First-principles data

| Formula | Symmetry | Case | Method | Remark | Result |
|---|---|---|---|---|---|
| BaGa3Cd | I4mm | - | HISS | - | N(E) within ~0.2 eV of E_F 0.308 states/eV per atom |
| intermetallic Pd3CuZn2 | #123 | - | r²SCAN | - | N(E) within ~0.2 eV of E_F 0.268 states/eV per atom; direction-averaged ω_p 6.117 eV; in-plane Drude plasma frequency 6.314 eV; c-axis Drude plasma frequency 5.702 eV; bulk resistivity × MFP, directional mean 11.61 10⁻¹⁶ Ω m²; ρ_0λ within the basal plane 10.27 10⁻¹⁶ Ω m² |
| intermetallic CaTi2Ir2 | #139 | - | HISS | - | N(E) within ~0.2 eV of E_F 0.525 states/eV per atom |
| ordered Pt2Ge0.5Si0.5 | #99 | - | vdW-DF3-opt2 | - | N(E) within ~0.2 eV of E_F 0.198 states/eV per atom |
| intermetallic Ru2Pt | #71 | - | HISS | - | N(E) within ~0.2 eV of E_F 0.546 states/eV per atom; average v_F 6.565 10⁵ m/s |
| Hf3CN2 | #71 | - | r²SCAN | - | N(E) within ~0.2 eV of E_F 0.245 states/eV per atom; direction-averaged ω_p 7.188 eV; bulk resistivity × MFP, directional mean 9.585 10⁻¹⁶ Ω m² |
| intermetallic YCuAu2 | #139 | - | r²SCAN+SOC | - | N(E) within ~0.2 eV of E_F 0.437 states/eV per atom; average v_F 7.563 10⁵ m/s |
| In3NAs2 | #156 | +3% uniaxial deformation along [0001] | optB88-vdW | - | N(E) within ~0.2 eV of E_F 0.154 states/eV per atom |
| intermetallic Pt3Au2 | #164 | - | DFT-LDA | - | N(E) within ~0.2 eV of E_F 0.966 states/eV per atom |
| intermetallic Fe2CoIr6 | #162 | +4.5% isotropic strain within the (0001) plane | PBEsol+SOC | - | N(E) within ~0.2 eV of E_F 1.081 states/eV per atom; maximum site-projected spin moment 2.636 μ_B; maximum absolute local orbital moment 0.116 μ_B |
| intermetallic SrMgLa2 | #225 | - | MS-PBEl | - | N(E) within ~0.2 eV of E_F 0.981 states/eV per atom; average v_F 3.491 10⁵ m/s |
| intermetallic V4NiPd | #65 | - | r²SCAN | - | N(E) within ~0.2 eV of E_F 0.992 states/eV per atom |
| Zr2MoSe3Te3 | #156 | - | HSE | - | N(E) within ~0.2 eV of E_F 0.178 states/eV per atom |
| intermetallic AuAgIn4 | #123 | - | LDA (VWN) | - | N(E) within ~0.2 eV of E_F 0.352 states/eV per atom |
| Nb5Mn | Cmmm | - | HSE | - | N(E) within ~0.2 eV of E_F 0.774 states/eV per atom; modulus of rigidity (Hill average) 39.44 GPa; isotropic Young's modulus in the Voigt–Reuss–Hill (VRH) scheme 110.5 GPa; Poisson's ratio (Voigt–Reuss–Hill average) 0.402; polycrystalline P-wave velocity 5.269 km/s; speed of sound (shear waves, polycrystal) 2.137 km/s |
| intermetallic ScPdSn | #216 | at the lattice parameters of ScNiSn | HSE | - | N(E) within ~0.2 eV of E_F 0.669 states/eV per atom; average v_F 4.678 10⁵ m/s |
| intermetallic LaY2Sn | #123 | - | WC | - | N(E) within ~0.2 eV of E_F 1.385 states/eV per atom |
| intermetallic RhNiCu2 | #225 | at the lattice parameters of RhNiZn2 | r²SCAN | - | N(E) within ~0.2 eV of E_F 1.199 states/eV per atom; average v_F 2.112 10⁵ m/s; spin polarisation near the Fermi level -74.73 %; maximum site-projected spin moment 0.747 μ_B; direction-averaged ω_p 4.827 eV; bulk resistivity × MFP, directional mean 8.746 10⁻¹⁶ Ω m² |
| Zr2CO | #160 | - | OFR2 | - | N(E) within ~0.2 eV of E_F 0.153 states/eV per atom; average v_F 3.923 10⁵ m/s |
| TiLi2 | P6/mmm | on the lattice of TiAg2 | r²SCAN | - | N(E) within ~0.2 eV of E_F 0.785 states/eV per atom; average v_F 2.968 10⁵ m/s; direction-averaged ω_p 3.540 eV; in-plane Drude plasma frequency 3.179 eV; c-axis Drude plasma frequency 4.169 eV; bulk resistivity × MFP, directional mean 14.19 10⁻¹⁶ Ω m² |
| In3SbTe2 | #71 | external pressure of 2 GPa | vdW-DF2 | - | N(E) within ~0.2 eV of E_F 0.366 states/eV per atom |
| SrPdSb | P-6m2 | - | LDA+SOC | - | N(E) within ~0.2 eV of E_F 0.533 states/eV per atom; average v_F 5.569 10⁵ m/s |
| tungsten hafnium vanadium oxide (WHfVO6) | #3 | - | GGA-PBEsol | - | N(E) within ~0.2 eV of E_F 0.254 states/eV per atom; spin polarisation near the Fermi level 14.96 %; maximum site-projected spin moment 0.992 μ_B |
| intermetallic AgAl5 | #189 | - | r²SCAN | - | N(E) within ~0.2 eV of E_F 0.381 states/eV per atom; direction-averaged ω_p 9.861 eV; in-plane Drude plasma frequency 9.226 eV; c-axis Drude plasma frequency 11.02 eV; bulk resistivity × MFP, directional mean 6.832 10⁻¹⁶ Ω m²; ρ_0λ within the basal plane 7.609 10⁻¹⁶ Ω m² |
| CaAu4Sb | F-43m | - | HSE | - | N(E) within ~0.2 eV of E_F 0.355 states/eV per atom |
| intermetallic NiCo2Pd | #99 | - | vdW-DF-cx | - | N(E) within ~0.2 eV of E_F 1.051 states/eV per atom; average v_F 3.240 10⁵ m/s; spin polarisation near the Fermi level -65.83 %; maximum site-projected spin moment 1.713 μ_B |
| indium gold antimonide (InAu2Sb) | #6 | -0.75% uniaxial deformation along [010] | r²SCAN+SOC | - | N(E) within ~0.2 eV of E_F 0.385 states/eV per atom; average v_F 9.080 10⁵ m/s; energy difference ΔE with respect to the unstrained lattice 0.169 meV atom⁻¹; applied uniaxial stress (σ > 0 for tension) -0.354 GPa |
| HfZrCS | #160 | - | GGA-PBEsol | - | N(E) within ~0.2 eV of E_F 0.098 states/eV per atom; modulus of rigidity (Hill average) 132.6 GPa; isotropic Young's modulus in the Voigt–Reuss–Hill (VRH) scheme 321.1 GPa; c11 338.6 GPa; c12 89.62 GPa; c13 115.2 GPa |
| B1 HfN | - | +5.4% [001]/[110] shear strain | MS2 | - | N(E) within ~0.2 eV of E_F 0.284 states/eV per atom; average v_F 11.21 10⁵ m/s; energy difference ΔE with respect to the unstrained lattice 12.91 meV atom⁻¹; shear stress component 6.774 GPa |
| intermetallic TiIrGa5 | #123 | - | r²SCAN+SOC | - | N(E) within ~0.2 eV of E_F 0.433 states/eV per atom |
| ScNb2Mn3 | P4/mmm | at 4 GPa | HSE | doubtful: the cells may be in different spin or electronic states, so their differences needn't come from the stated change | N(E) within ~0.2 eV of E_F 0.528 states/eV per atom; spin polarisation near the Fermi level -10.61 %; maximum site-projected spin moment 3.812 μ_B |
| intermetallic NbMo5PtAg | #25 | - | r²SCAN+SOC | - | N(E) within ~0.2 eV of E_F 1.010 states/eV per atom |